DFT results

| crystal | space group | case | method | result |
|---|---|---|---|---|
| Co2PdNi2 | R-3m | - | DFT-r2SCAN | density of electronic states g(E) within roughly 0.2 eV on either side of the Fermi level 1.076 states/eV per atom; spin polarisation near the Fermi level -72.12 %; largest atomic spin magnetic moment 1.989 μB |
| Fe$_2$Co(10$\bar{1}$0) | No. 164 | 10.3 Å film | DFT-r2SCAN | density of electronic states g(E) within roughly 0.2 eV on either side of the Fermi level 0.433 states/eV per atom; spin polarisation near the Fermi level -40.36 %; largest atomic spin magnetic moment 3.123 μB |
| TaRuCu$_2$(100) | No. 139 | 5.4 Å film | r2SCAN+SOC | density of electronic states g(E) within roughly 0.2 eV on either side of the Fermi level 0.846 states/eV per atom |
| Ag$_8$Cu | No. 148 | - | r2SCAN+SOC | density of electronic states g(E) within roughly 0.2 eV on either side of the Fermi level 0.271 states/eV per atom |
| Co$_3$Ga$_2$Al$_2$ | No. 166 | - | DFT-HSE06 | density of electronic states g(E) within roughly 0.2 eV on either side of the Fermi level 0.500 states/eV per atom |
| LaNi2SbN | Cmcm | (100) surface, 5.6 Å film | DFT-r2SCAN | density of electronic states g(E) within roughly 0.2 eV on either side of the Fermi level 0.779 states/eV per atom |
| Ti$_4$TaRu$_3$Al$_2$(110) | No. 99 | 6.4 Å film | DFT-HSE06 | density of electronic states g(E) within roughly 0.2 eV on either side of the Fermi level 0.471 states/eV per atom |
| Hf$_3$NbN$_4$ | No. 166 | - | DFT-HSE06 | density of electronic states g(E) within roughly 0.2 eV on either side of the Fermi level 0.294 states/eV per atom |